[r²SCAN+rVV10] clean GaAs(110) surface, reaction PH3(g) → PH2* + H* (dissociative adsorption; PH2 goes to the Ga atom and H to the As atom) at two top atoms that surface each other across a trough (bare Ga and bare As), 1.35 nm² surface cell (remark: not checked against measurements): E_ads before reaction (negative = bound) = -0.82 eV, reaction energy ΔE, separated reactants → product = -0.28 eV